Calculated properties

## Rh4CuAl5 (space group No. 123), ruthenium atom occupying a rhodium lattice site (RuRh) (site 2 of 2), 1 in 16
r²SCAN+rVV10 results
average DOS within approximately ±0.4 eV of the Fermi level: 0.217 states/eV per atom

## PdAu7 (space group Fm-3m), Cd substituting for Pd, 1 in 4
r2SCAN results
average DOS within approximately ±0.4 eV of the Fermi level: 0.274 states/eV per atom

## Sc2ZrGa9 (space group No. 123), neutral vacancy on the gallium sublattice (VGa) (site 4 of 4), 24-atom cell
r2SCAN results
average DOS within approximately ±0.4 eV of the Fermi level: 0.324 states/eV per atom

## Y3PtAuAgIn3 (space group No. 143), neutral indium interstitial (In_{i}), 27-atom cell
HSE06 results
average DOS within approximately ±0.4 eV of the Fermi level: 0.268 states/eV per atom

## Pt4Ni3 (space group No. 146), neutral vacancy on the platinum sublattice (VPt) (site 1 of 2), 28-atom cell
r2SCAN results
average DOS within approximately ±0.4 eV of the Fermi level: 0.966 states/eV per atom
spin polarization near EF: -50.01 %
net magnetic moment of the simulation cell (spin only): 16.16 μ_B
maximum local spin moment: 1.050 μ_B

## Sn3WSe8 (space group No. 164)
LDA+SOC results
average DOS within approximately ±0.4 eV of the Fermi level: 0.490 states/eV per atom

## YIrZn (space group No. 63), neutral antisite zinc on the iridium sublattice (ZnIr), 36-atom cell
HSE12s results
average DOS within approximately ±0.4 eV of the Fermi level: 0.400 states/eV per atom

## NiCu6Zn (space group P4/mmm)
r2SCAN results
average DOS within approximately ±0.4 eV of the Fermi level: 0.348 states/eV per atom

## Nb3TiC2Sn2 (space group No. 156), neutral antisite titanium on the niobium sublattice (TiNb) (site 3 of 3), 32-atom cell
r²SCAN+SOC results
average DOS within approximately ±0.4 eV of the Fermi level: 0.507 states/eV per atom

## LaScNi10 (space group Pmmm), neutral Ni vacancy (site 5 of 5), 24-atom cell
HSE06 results
remark: doubtful: the cells may be in different spin or electronic states, so their differences needn't come from the stated change
average DOS within approximately ±0.4 eV of the Fermi level: 0.327 states/eV per atom
spin polarization near EF: -15.29 %
net magnetic moment of the simulation cell (spin only): 9.251 μ_B
maximum local spin moment: 0.992 μ_B

## CaHf4S8 (space group R-3m), Zr substituting for Hf (site 1 of 2), 1 in 8
r2SCAN results
average DOS within approximately ±0.4 eV of the Fermi level: 0.318 states/eV per atom

## LaYGeSe (space group R3m), neutral Ge-on-Se antisite, 28-atom cell
optB88-vdW results
average DOS within approximately ±0.4 eV of the Fermi level: 0.471 states/eV per atom

## In5Sn2 (space group No. 12), neutral vacancy on the indium sublattice (VIn) (site 1 of 3), 28-atom cell
optB88-vdW results
average DOS within approximately ±0.4 eV of the Fermi level: 0.474 states/eV per atom

## Sc3Se2 (space group Pnma), W substituting for Sc (site 2 of 3), 1 in 24
PBEsol results
average DOS within approximately ±0.4 eV of the Fermi level: 0.640 states/eV per atom

## La3Cu2BiO8 (space group No. 99), cobalt atom occupying a copper lattice site (CoCu) (site 1 of 2), 1 in 4
SCAN+rVV10 results
average DOS within approximately ±0.4 eV of the Fermi level: 0.128 states/eV per atom
maximum local spin moment: 2.275 μ_B

## Mg9Si5 (space group P63/m), Bi substituting for Mg (11-fold site), 1 in 18
HSE06 results
average DOS within approximately ±0.4 eV of the Fermi level: 0.132 states/eV per atom

## PdRh2Se4 (space group No. 227), ruthenium atom occupying a rhodium lattice site (RuRh), 12.5% Ru
HSE06 results
average DOS within approximately ±0.4 eV of the Fermi level: 0.404 states/eV per atom

## Ag3Cu4 (space group No. 139)
HSE06 results
average DOS within approximately ±0.4 eV of the Fermi level: 0.233 states/eV per atom

## Mg2Ni3Si Laves phase, neutral antisite magnesium on the nickel sublattice (MgNi), 24-atom cell
PBEsol results
average DOS within approximately ±0.4 eV of the Fermi level: 0.427 states/eV per atom

## orthorhombic YPdAl
AM05 results
average DOS within approximately ±0.4 eV of the Fermi level: 0.531 states/eV per atom

## Co2Pd7Ni5 (space group No. 156), gold atom occupying a nickel lattice site (AuNi) (site 5 of 5), 6.67% Au
r2SCAN results
average DOS within approximately ±0.4 eV of the Fermi level: 1.034 states/eV per atom
spin polarization near EF: -63.91 %
net magnetic moment of the simulation cell (spin only): 30.25 μ_B
maximum local spin moment: 2.212 μ_B

## MgYZn (space group No. 189)
PBEsol results
average DOS within approximately ±0.4 eV of the Fermi level: 0.755 states/eV per atom

## Pt6Ni5P (space group Immm)
r²SCAN+rVV10 results
average DOS within approximately ±0.4 eV of the Fermi level: 0.950 states/eV per atom
spin polarization near EF: -61.99 %
maximum local spin moment: 0.941 μ_B

## Y2NiAs2 (space group No. 194)
HSE06 results
average DOS within approximately ±0.4 eV of the Fermi level: 0.197 states/eV per atom

## PbO2 (space group No. 62)
OFR2 results
average DOS within approximately ±0.4 eV of the Fermi level: 0.583 states/eV per atom

## Si5C (space group No. 10), oxygen atom occupying a carbon lattice site (OC), 1 in 4
GFN1-xTB (tight binding) results
average DOS within approximately ±0.4 eV of the Fermi level: 0.225 states/eV per atom

## Rh3Ni (space group No. 139), neutral vacancy on the rhodium sublattice (VRh) (site 1 of 2), 32-atom cell
r2SCAN results
average DOS within approximately ±0.4 eV of the Fermi level: 1.248 states/eV per atom
spin polarization near EF: -18.11 %
maximum local spin moment: 1.060 μ_B

## Tl5Te3 (space group No. 140), sulfur atom occupying a tellurium lattice site (STe) (10-fold site), 1 in 12
r2SCAN results
average DOS within approximately ±0.4 eV of the Fermi level: 0.323 states/eV per atom

## Pt2In3 (space group No. 164)
HSE12 results
average DOS within approximately ±0.4 eV of the Fermi level: 0.179 states/eV per atom

## MgY4Rh5 (space group No. 123), neutral vacancy on the rhodium sublattice (VRh) (site 1 of 3), 40-atom cell
MS-PBEl results
average DOS within approximately ±0.4 eV of the Fermi level: 0.449 states/eV per atom

## Cr5Te6Se2 (space group No. 12), neutral antisite tellurium on the chromium sublattice (TeCr) (next to 2 Se and 4 Te), 26-atom cell
PBEsol results
average DOS within approximately ±0.4 eV of the Fermi level: 0.400 states/eV per atom
spin polarization near EF: 53.90 %
net magnetic moment of the simulation cell (spin only): 26.04 μ_B
maximum local spin moment: 2.910 μ_B

## Sr2Au4InSi3 (space group No. 115), neutral vacancy on the gold sublattice (VAu) (site 1 of 3), 30-atom cell
LDA results
average DOS within approximately ±0.4 eV of the Fermi level: 0.412 states/eV per atom